Simulation summary

Crystal  Symmetry  Case  Theory  Result
ceria (CeO2)  Fm-3m  C incorporated on the O sublattice  r2SCAN with HSE06 band edges  ZPL position for hole capture by a center of charge +1 2.49 eV; Franck-Condon shift dFC for capture of a hole by a center of charge +1 0.46 eV; mean phonon energy of the q → q + 1 hole-capture transition with q = +1 70 meV; lower limit on the Huang–Rhys factor for hole capture by a center of charge +1 6.6; classical barrier ΔEb for non-radiative hole capture in the +1 charge state 2.21 eV; emission linewidth at 300 K for hole capture by the +1 charge state 0.45 eV
ordered Mg0.5Zn0.5O  Pmc21  Rh incorporated on the Mg sublattice, alloy with ordered site occupancies  DD-RSH-CAM  E_ZPL (electron capture, initial charge +1) 3.10 eV; E_rel (e⁻ capture at q = +1) 1.01 eV; mean phonon energy Eph for capture of an electron by the +1 charge state 74 meV; lower bound on the Huang–Rhys factor S for electron capture in charge state +1 13.6; classical energy barrier to non-radiative electron capture by the defect in charge state +1 1.09 eV; luminescence band maximum for radiative capture of an electron by the defect with charge +1 2.09 eV